Simulation summary

crystal, symmetry, functional, average volume per atom [Å³/atom]
BiGaO3, Pmc21, r2SCAN, 13.0
Sr₂CoSe₄, #14, r2SCAN, 25.9
GeSb₂O₇, #115, r2SCAN+rVV10, 11.4
YRuClO6, P21/c, r2SCAN+rVV10, 14.5
CuFeRu₂O₆, #12, r2SCAN+U, 11.2
Ga₂ZrO₅, #123, r2SCAN, 12.5
MgGe₂Bi₂, #143, r2SCAN+rVV10, 28.0
NaZnBi, #216, vdW-DF-cx, 25.2
HfTi₃, #166, r2SCAN, 18.9
ThCu₅Sb₃, #63, r2SCAN+rVV10, 18.8
Fe4Ge3O12, P1, r2SCAN+U, 10.7
RuWO₆, #2, r2SCAN+rVV10, 11.9